Task: estimate the r²SCAN result for the recoil ejection of W from the surface of bare W(211) (kick along the outward normal to the W atom, which has 8 W-W bonds to the surface and is outermost, 0.98 nm² cell at 0 K).
Answer: mean length of its W-W bonds to the surface (before the kick) 2.81 Å, Bader charge of the kicked W (before the kick) -0.16 e and mean Bader charge of the W bonded to it (before the kick) 0.02 e